Calculated properties

- SrCmN2 (space group R-3m, no. 166): r²SCAN computed energy gap Eg in the insulating spin channel 2.37 eV
- Sc6As2PSe3 (space group C2/m, no. 12): r²SCAN principal component of the electric field gradient at the arsenic site 0.41 ×10²¹ V/m², ηQ(As) 0.69, As NQCC (absolute value) 3.07 MHz, highest ν_NQR(As) 1.65 MHz, principal component of the electric field gradient at the phosphorus site -0.25 ×10²¹ V/m², ηQ(P) 0.41
- Pd3Pt3B2 (space group Cmcm): r²SCAN free-carrier plasma energy without interband screening 5.14 eV, smallest principal Drude plasma energy ħω_p 4.39 eV, energy of the lowest plasmon mode 22.48 eV, quasi-static Q_LSPR (−ε1/ε2) at 633 nm 0.21, solar absorptance αs (opaque) 38 %, visible light transmittance of a 10 nm film 27 %
- Rb2ZnPdF6 (space group Fm-3m): r²SCAN nearest-neighbour Zn–F distance 2.03 Å, nearest-neighbour Pd–F distance 2.18 Å, nearest-neighbour Rb–F distance 2.98 Å
- FrSnP (space group P6_3mc, no. 186): r²SCAN+rVV10 shifted to the HSE06 gap RI (long-wavelength limit) 3.10, electronic dielectric constant 9.62, n at 589 nm 3.67, static electronic birefringence 0.099, Δn at 589 nm 0.728, optical absorption edge at 1 μm⁻¹ (direct transitions only) 0.80 eV
- LaCu2GaSi (space group I4mm, no. 107): r²SCAN real part of the dielectric function at 633 nm -1.6, imaginary part of the dielectric constant at a wavelength of 633 nm 15
- Zr3Sn (space group Pmmn, no. 59): r²SCAN Fermi-level density of states g(EF) in the presence of SOC 0.76 per eV per atom
- Ag2ZnSnTe2S2 (space group Fmm2): HSE06 computed Eg^dir 0.31 eV, bandgap calculated with spin–orbit coupling (SOC) 0.23 eV, computed direct band gap with SOC 0.30 eV